Computed values

With PET-OMAD-S (machine-learned potential), we obtain for the (110) surface of MgZnO₂ in P4/mmm (8.5 Å film) a γ_surf of 0.81 J m-2.

With PET-OMAD-S (machine-learned potential), we obtain for the (010) surface of YSc₂AlN₄ in C2/m (6.4 Å film) a γ_surf of 2.16 J m-2.

Calculations on the (110) surface of wolfram (11.2 Å film) with PW91 (remark: doubtful: it includes the strain energy of another functional's geometry) yield a γ_surf of 3.30 J m-2. Measurements on W (Im-3m) find a mean surface energy of 2.765 J/m².

Calculations on the (111) surface of L12 cerium trialuminide (9.9 Å film) with PBEsol yield a γ_surf of 1.31 J m-2.

With TPSS, we obtain for the (100) surface of TiBrCl in P4/nmm (11.5 Å film) (remark: doubtful: it includes the strain energy of another functional's geometry) a γ_surf of 0.13 J m-2.

Calculations on the (010) surface of CoNiSi2 in Pmn21 (10.3 Å film) with PBEsol yield a γ_surf of 2.92 J m-2.

With PBEsol, we obtain for the (112̄0) surface of RuCoNiAl₆ in P3m1 (6.0 Å film) a γ_surf of 1.64 J m-2.

With PBE, we obtain for the (100) surface of Pt₃Au₂Cu in C2/m (4.3 Å film) a γ_surf of 1.53 J m-2.